First-principles data

[r²SCAN] Li2HgSiSe4 (I-42m): crystal density = 4.83 g/cm3, energy relative to competing phases = -13 meV/atom, E_coh = 3.14 eV per atom
[r²SCAN] trigonal C₃NbTi₂ (P3̄m1, trigonal): net magnetic moment μ = 0.00 μB/atom
[r²SCAN] two-layer pseudowollastonite (calcium metasilicate) (C2/c, monoclinic), neutral missing O atom (v_O), under oxygen-rich conditions: E_f = 5.59 eV
[r²SCAN] cubic OsTcTi₂ (331) surface (Fm3̄m, cubic): work function φ = 4.18 eV
[r²SCAN] triclinic Ge₁₅PtSe₈Te₈ (101̄) surface (P1, triclinic) (remark: perhaps lowered by a distortion): specific surface energy = 0.22 J/m²
[r2SCAN+U] CrHf2O6 (P-1): bulk modulus B_0 = 232 GPa
[rev-vdW-DF2] triclinic LaPTe₄ (P1̄, triclinic): net magnetic moment μ = 0.00 μB/atom
[HSEsol] In3AlP4 (P-43m): heat of formation = -0.41 eV per atom
[GGA-PBEsol] cubic GeV₇ (Pm3̄, cubic): volume per atom = 13.0 Å³/atom
[GGA-PBEsol] AlSiCN (P3m1): volume per atom = 10.4 Å³/atom
[r²SCAN] orthorhombic MoTiZr (110) surface (Imma, orthorhombic): work function φ = 3.64 eV
[r2SCAN+rVV10] TiCoGa5 (P4/mmm): elongation of the equilibrium crystal habit = 1, flatness of the Wulff polyhedron = 1.06, Wulff-averaged surface energy = 1.32 J/m², energy of formation for a particle 5 nanometres in size = -0.181 eV per atom, Wulff shape sphericity Ψ = 0.93
[r2SCAN+rVV10] trigonal CaF₆Zn₂ (P3̄1m, trigonal): heat of formation = -3.16 eV per atom
[HSE] cubic AuSbSr₂ (Fm3̄m, cubic): p-type Fermi surface complexity factor calculated with the HSE06 hybrid functional = 11.7, minimum effective mass of holes over all directions at the HSE06 level = 0.16 m_e, HSE06 hole effective mass along the heaviest direction = 0.16 m_e, minimum vertical separation between the two highest valence bands near the VBM (HSE06) = 1.10 eV, assured valence-band Fermi surface complexity factor N_v*K* from HSE06 = 11.7, assured hole density-of-states effective mass (HSE06) = 0.82 m_e
[the study of doping limits (r2SCAN, against HSE06's band edges)] chalcopyrite copper aluminum telluride: VBM-referenced Fermi energy at the hole-doping limit = -0.31 eV, n-type Fermi-level limit below E_C = 1.30 eV
[r2SCAN+D4] tetragonal BiOS₂Sb (P4/nmm, tetragonal): energy cost of exfoliation per unit area (ΔE_exf) = 27.6 meV/Å², non-dispersion part of the exfoliation energy = 13.3 meV/Å²